Simulation summary

A B interstitial in boron nitride [F4̄3m] (defect with full tetrahedral symmetry, q = +3) was studied in r2SCAN meta-GGA, where its mean B–N distance (defect B to 4 N neighbours) equals 1.519 angstrom and its net integrated spin magnetization equals 0 μB.